| Crystal | Case | Functional | Remark | ΔBE(Zn 2p) relative to the Zn mean in the defect-free film [eV] |
|---|---|---|---|---|
| underdense amorphous InGaZnO4 of density 5.24 g/cm³ | Zn atom (neighbours O at 1.92, 1.95 and 2.01 Å; H at 1.79 Å; nearest metal Zn at 2.80 Å; 1.79 Å from the defect) at an O vacancy holding one H (charge +1; as H on metal; the missing O was bonded to 1 In, 1 Ga and 1 Zn; nearest metals Zn at 1.8 Å, In at 2.0 Å, Ga at 2.8 Å, Zn at 3.0 Å and Zn at 3.3 Å) | LAK ΔSCF on r2SCAN geometries | not checked against measurements; a learned potential made the glass; the structure isn't a minimum in HSE06; without the cell's charged background, about 0.2 eV higher per unit of positive charge | -0.02 |